Simulation summary

V2AlC (space group P63/mmc), B trapped at a vacancy of V, B next to 3 C by r2SCAN+rVV10 on rescaled r2SCAN geometries (remark: not checked against measurements) -> binding energy of interstitial B to the vacancy (positive if they attract, without zero-point energy) 1.88 eV, binding energy of interstitial B to the vacancy (positive if they attract, with zero-point energy from r2SCAN) 1.86 eV